According to LAK on r²SCAN geometries, a Ga atom (with a share of the trapped electrons; neighbours O at 1.84, 1.86 and 1.92 Å; nearest metal Ga at 2.42 Å; 2.21 Å from the defect) at an O vacancy (charge 0; the missing O was bonded to 3 Ga; nearest metals Ga at 1.7 Å, Ga at 2.2 Å, Ga at 2.2 Å, Ga at 3.4 Å and Ga at 3.5 Å) in amorphous In-Ga oxide (In:Ga = 1:5) (remark: such values missed their lab check; a learned potential made the glass; includes a lasting rearrangement of the glass) has a quadrupole coupling C_Q of ⁷¹Ga of -27.8 MHz and a field-gradient asymmetry η of 0.41.